DFT results

compound, space group, system, functional, remark, result, experiment
Zr4C3O(201) surface, #65, terminated by Zr4C3O over Zr4C3O, r2SCAN meta-GGA, -, directionally averaged tensile surface stress 2.3 N/m, -
InP0.489As0.511, #216, random-alloy phase, r2SCAN+rVV10, -, avg. NN spacing (In–P) 2.56 Å; avg. NN spacing (In–As) 2.62 Å, -
ZrS3, P21/m, interstitial H, HSE06 hybrid DFT, -, (+/−) level relative to the valence band maximum 1.23 eV; (+/−) level's depth below the conduction band minimum 0.75 eV, -
Mg0.896Zn0.104Se, P63mc, random alloy, r2SCAN+rVV10, -, average volume per atom 25.7 Å³ per atom, -
Ca5ZnO6, #12, -, r2SCAN with HSE06 band edges, -, p-type doping limit above the VBM 0.64 eV; EC − EF at the n-type dopability limit 1.58 eV, -
Ba6RhIn, C2/m, -, r2SCAN+rVV10, -, NN Ba–Rh separation 3.00 Å; NN Ba–In separation 3.47 Å, -
calcite-type scandium borate, -, "germanium atom occupying a boron lattice site (Ge_B), Δμ at the growth limit of lowest defect ΔHf", r2SCAN with HSE06 band edges, further charges may be stable, defect formation energy with EF halfway between the VBM and CBM 1.27 eV, -
MgCuP, #62, "copper vacancy (V_Cu), Δμ at the growth limit of lowest defect ΔHf", r2SCAN with HSE06 band edges, -, formation energy in the 0 charge state with the Fermi level at the valence band maximum 0.36 eV; formation energy in the -1 charge state with the Fermi level at the valence band maximum 0.37 eV, -
Zn2Ge2AsP3, #5, "zinc vacancy (V_Zn), Δμ at the growth limit of lowest defect ΔHf", r2SCAN with HSE06 band edges, further charges may be stable, formation energy in the 0 charge state with the Fermi level at the valence band maximum 2.46 eV; formation energy in the -2 charge state with the Fermi level at the valence band maximum 3.28 eV, -
CuGa3As2Se2(001) surface, #115, "terminated by a half-occupied layer of Cu over Se, from the bulk band edges", r2SCAN meta-GGA, -, CBM depth below vacuum 4.47 eV, -
wurtzite gallium nitride, -, magnesium-arsenic pair (Mg_Ga–As_N), HSE06 hybrid DFT, As_N–Mg_Ga can rearrange into a lower defect, "association energy (Fermi level in the middle of the gap, positive = bound) -0.17 eV; association energy (Fermi level at the conduction band minimum, positive = bound) -0.17 eV; association energy (neutral pair from neutral constituents, positive = bound) 1.01 eV", -
LiNbCl6, R-3, "W on Nb's site, in the growth that favours it most", r2SCAN+rVV10 with HSE06 band edges, "The perfect crystal gains by a distortion that a defect or a carrier set off in another calculation, so it is probably unstable at 0 K, and these numbers are for the undistorted form", defect formation energy with EF halfway between the VBM and CBM -0.45 eV, -
Cd3O2S(33-1) surface, #9, "terminated by Cd over CdO2S, from the bulk band edges", HSE06 hybrid DFT, -, CBM depth below vacuum 5.27 eV, -
Sc2Pt4GaAl, P-3m1, "(10-10) surface, ending in half a plane of GaAl over ScPt2", r2SCAN meta-GGA, -, directionally averaged tensile surface stress 0.9 N/m, -
ThCr2Si2-type LaCo2P2(103) surface, -, terminated by Co over P, r2SCAN meta-GGA, -, directionally averaged tensile surface stress 0.9 N/m, -
InSbSe, #8, "chlorine atom occupying a selenium lattice site (Cl_Se), Wyck. 2a, frac. coords. 0.89 0 0.22, most defect-favoring growth limit", r2SCAN+rVV10 with HSE06 band edges, -, formation energy in the +1 charge state with the Fermi level at the valence band maximum -0.02 eV; formation energy in the 0 charge state with the Fermi level at the valence band maximum 1.43 eV; formation energy in the -1 charge state with the Fermi level at the valence band maximum 2.48 eV; formation energy in the -2 charge state with the Fermi level at the valence band maximum 4.34 eV; formation energy in the -3 charge state with the Fermi level at the valence band maximum 6.33 eV, -
delafossite silver indium oxide, -, oxygen vacancy (V_O), r2SCAN with HSE06 band edges, further charges may be stable, no. of unpaired electrons for defect charge +1 1; no. of unpaired electrons for defect charge 0 0.00, -
zirconia (ZrO2), -, "migration of the Si_Zr–V_Zr pair, monoclinic, q = -4", r2SCAN meta-GGA, this method missed its lab check, migration energy within the (0 1 -1) plane 4.53 eV, -
calcium metagermanate (CaGeO3), #2, hydrogen interstitial (H_i), HSE06 hybrid DFT, -, (+/−) level relative to the valence band maximum 4.21 eV; (+/−) level's depth below the conduction band minimum 1.01 eV, -
PrPdZn, #189, isolated Cu solute atom, r2SCAN meta-GGA, it replaces Pd; with a chemical potential of -1.32 eV for the replaced atom, impurity solution energy relative to its pure element -0.13 eV, -
ZB gallium arsenide, -, lithium atom occupying a gallium lattice site (Li_Ga), r2SCAN with HSE06 band edges, further charges may be stable, (0/−) level relative to the valence band maximum 0.03 eV; (0/−) level's depth below the conduction band minimum 1.32 eV; (−/2−) level relative to the valence band maximum 0.12 eV; (−/2−) level's depth below the conduction band minimum 1.23 eV, "GaAs (F-43m): defect level above the valence band 0.044 eV (for Li, acceptor), defect level above the valence band 0.05 eV (for Li, acceptor, second of two levels); GaAs (zincblende, F-43m): defect level above the valence band 0.05 eV (for Li, acceptor)"
AgInTeSe, R3m, "(10-11) surface, ending in half a plane of Te over Ag and, on the other side, ending in half a plane of Te over In", r2SCAN+rVV10, -, average surface formation energy 0.44 J m-2; mean direction-averaged surface stress (tensile positive) 0.9 N/m, -
Bi(HSeO3)(SeO3), #36, -, HSE06 hybrid DFT, -, calculated electronic band gap of a single layer 5.18 eV, -
bilayer strontium ruthenate (Sr3Ru2O7), #68, "(110) face, terminated by O (out of SrO2) over SrO (out of SrO2) and O", r2SCAN meta-GGA, -, surface formation energy 1.36 J m-2, -